| formula | symmetry | method | film extinction coefficient at 248 nm | refractive index n of the film at 248 nm |
|---|---|---|---|---|
| La3 Sb2 Te1 | Immm | r²SCAN+rVV10, with independent particles | 1.89 | 2.35 |
| In6 O12 Re1 | R$\bar{3}$ | r²SCAN with the gap of HSE06, with independent particles | 1.17 | 2.05 |
| Al3 Co1 O6 | R3 | r²SCAN+U with the gap of HSE06, with independent particles | 0.33 | 2.59 |
| Fe2 O5 P1 | C2/c | r²SCAN+U with the gap of HSE06, with independent particles | 0.51 | 1.92 |
| Ag2 Ba1 Sn2 | I4/mmm | r²SCAN, with independent particles | 2.09 | 1.55 |
| Cu1 Hf2 Pt1 | P2$_{1}$/m | r²SCAN, with independent particles | 2.14 | 2.42 |
| Sb4 Se1 Te2 | R$\bar{3}$m | r²SCAN+rVV10, with independent particles | 2.19 | 0.79 |
| Ga7 Pb2 | P$\bar{3}$1m | r²SCAN, with independent particles | 2.83 | 0.32 |